DFT results

When the O interstitial at the a-SiO2/a-InGaZnO4 interface, structural model 2 (z = 5.2 Å into a-InGaZnO4 (z = 0 at interface 2), nearest bonded atoms 1 O at q = +2, 1 Si and 2 Zn at q = -2) is calculated with HISS (remark: one site in one model; the glass itself may hold the carrier; its depth differs with its charge; the same calculation in HSE06 missed its lab check), the trap energy ET − EV for the +2/+1 transition, with respect to the a-InGaZnO4 valence band is 0.91 eV. When H2F3⁻-mediated Si–O bond scission in the SiO2 model cluster Si(OSiH3)2(OH)-OH in water (3 additional explicit H₂O, etchant at 1 mol L⁻¹, associative reaction path) is calculated with B3LYP-D4/C-PCM (remark: this method missed its lab check), the ΔG(lower → upper point) at T = 25 °C using the barrier-determining pair from ωB97M-V is 60.3 kJ mol⁻¹. When interstitial H in BN (F-43m) (net spin 1 μB at charge 0 and 0 μB at charge -1, in a metastable form at charge 0) is calculated with DFT (r2SCAN) (remark: this method missed its lab check), the (1-/0) level relative to the valence band maximum is 3.17 eV and the (1-/0) level's depth below the conduction band minimum is 1.83 eV. We ran optB86b-vdW on r2SCAN geometries on a beryllium interstitial defect in IrO2 (iridium(IV) oxide) (P42/mnm) (remark: not checked against measurements) and found that its solution energy of Be relative to bulk Be is -1.75 eV. When the band of the bend of CH bonded to two C and Ru (mixed with the C-C stretch of CH bonded to two C and Ru; the 4th highest in wavenumber of 8 such; 2 modes per cell) at the reacting site after the step Ru(chd)(CO)3 → Ru(chd)(CO)2* + CO (chd = 1,3-cyclohexadiene) on alpha-cristobalite SiO2 (101) surface carrying 4.9 × 10¹⁴ single silanols/cm² (cell area 1.6 nm²) is calculated with DFT (PBEsol) (remark: such values missed their lab check in r2SCAN+rVV10; the product may have lower forms), the intensity-weighted centroid of the harmonic frequencies is 1070 cm⁻¹. We ran HSE06 ΔSCF on r2SCAN+rVV10 geometries on an O atom (in C6H17HfN2O; bonded to H and Hf, and to La of the surface; accepting an H bond from O) of the adsorbed product of the step O-Hf(NEtMe)3* + H2O → O-Hf(NEtMe)2(OH)* + HNEtMe (earlier: Hf(NEtMe)4 binds at O-H and loses NEtMe as HNEtMe) on (0001)-oriented hexagonal La2O3 with a hydroxylated surface carrying 10.0 OH sites per nm² (surface coverage 0.83 nm⁻²) (remark: its lab check passed, but had no case like this; one of several forms of this termination; the surface is metastable, as it has a lower form; the substrate's O line converged slowly; the product may have lower forms; a little less sure, as it converged slowly) and found that its O 1s binding energy shift relative to the substrate peak is 2.85 eV. We ran DFT (r2SCAN) on interstitial H in a Mo(110)/m-HfO2(010)/Mo(110) stack (inside the monoclinic HfO2 film, 3.5 Å off the outer plane of electrode atoms at interface no. 1, 9.4×10¹³ defects per square centimeter) (remark: one site in one model; the defect moves or rebonds away from this site) and found that its defect-to-electrode electron transfer (Bader charge analysis) is -0.76, its Bader charge of the H atom is -0.65 e and its nearest-neighbor distance of the H atom, to Hf is 2.150 Å. We ran DD-RSH-CAM on interstitial K in cubic Sc2O3 (Ia-3) (remark: this charge state isn't settled) and found that its K–O nearest-neighbour bond length for charge -1 is 2.33 Å. When the reaction Se (adatom) + Si (top layer) → Se (top layer) + Si (adatom) (an adatom's exchange into the top layer) on clean Si0.75Ge0.25(001)-(2×1), coherently strained to the Si lattice constant (−1.0%) (2.36 nm² surface cell) is calculated with HSE06-D3(BJ)//r2SCAN+rVV10 (remark: not checked against measurements; a bare dimer is flat rather than buckled in some state; one random arrangement of the alloy), the reaction barrier is 1.62 eV and the Ea,rev is 1.19 eV. We ran hybrid DFT (HSE06) on oxygen vacancy near the a-La2O3/a-HfO2 interface (4.9 Å from interface 1 on the amorphous La2O3 side, bonded to 4 La atoms, EF at the valence-band top of amorphous La2O3, relative to molecular O2) (remark: one site in one model; not checked against measurements) and found that its E_f (q = 0) is 5.68 eV, its E_f (q = -1) is 10.06 eV and its E_f (q = -2) is 14.62 eV. When oxygen vacancy near the a-ZrO2/a-Al2O3 interface (at a depth of 3.2 Å in amorphous ZrO2 from interface 1, 3-fold coordinated by Zr) is calculated with HISS (remark: one site in one model; a metastable level in HSE06; the glass itself may hold the carrier; a lower structure may be missing; the same calculation in HSE06 missed its lab check), the trap energy ET − EV for the +2/+1 transition, with respect to the a-ZrO2 valence band is 5.08 eV. We ran r2SCAN ΔSCF on r2SCAN+rVV10 geometries on a surface Ge atom (bonded to 3 Ge, and to Al of the adsorbate; 0.2 Å below the adsorbate-free surface's top heavy atom; one of 2 alike) beside the adsorbed product of the step AlMe3 → AlMe2* + Me* on bare Ge(100), with buckled dimers (p(2×2)) (coverage 0.78 per nm²) (remark: its lab check passed, but had no case like this; a 3p hole stands in for the 3d one; the product may have lower forms) and found that its binding energy Eb of the germanium 3d5/2 level with respect to the vacuum level of the surface without adsorbates (calibrated to one measured line) is 33.22 eV, its Ge 3d5/2 binding energy shift relative to the substrate peak is -0.58 eV, its ΔBE_initial(Ge 3d5/2) vs. substrate peak is -0.61 eV and its core-hole screening contribution to the Ge 3d5/2 BE shift relative to the substrate signal is 0.03 eV. We ran LAK on r2SCAN geometries on a Ga atom (bonded to 4 O at 1.81 to 1.88 Å) (the higher in coupling of 2 such) in amorphous Ga-Zn oxide (Ga:Zn = 1:2) (defect-free, quenched sample 3) (remark: such values missed their lab check; a learned potential made the glass) and found that its C_Q(⁷¹Ga) is 12.1 MHz. When the gas-phase silylation MnCp2 + SiH4 → Mn(SiH3)Cp + CpH is calculated with PBE0-D3(BJ)//ωB97X-D3(BJ) (remark: not checked against measurements; a ground state's spin is unsure), the activation enthalpy at 298 K (from separated reactants, sextet path) is 109.8 kJ/mol. We ran PBEsol on HSE06 geometries on substitutional osmium on the gallium site in wurtzite gallium mononitride (P63mc) (charge +3, spin 1, about C3v symmetry, nucleus: N with 1 Os at 1.88 Å and 3 Ga at 2.08 Å, 1.88 Å from the atom with the most spin) and found that its isotropic part of the nitrogen-14 hyperfine tensor is 0.71 MHz, its ¹⁴N dipolar HFCC A_dip (A∥ = A_iso + 2A_dip) is -2.22 MHz, its e²Qq/h (¹⁴N) is 0.95 MHz and its ∫(ρ↑ − ρ↓) dV over the atom's Voronoi cell is 0.171 electrons. When one Ni atom adsorbed on the Pt(111) slab with an applied equibiaxial tensile strain of 3% is calculated with transition-state theory on RPBE with PBEsol's prefactor (remark: not checked against measurements), the single-path hopping rate in the most favorable direction at 25 °C is 2.7e+08 s⁻¹, the single-path hopping rate in the most favorable direction at 100 °C is 1.9e+09 s⁻¹, the single-path hopping rate in the most favorable direction at 250 °C is 1.7e+10 s⁻¹ and the single-path hopping rate in the most favorable direction at 400 °C is 5.7e+10 s⁻¹.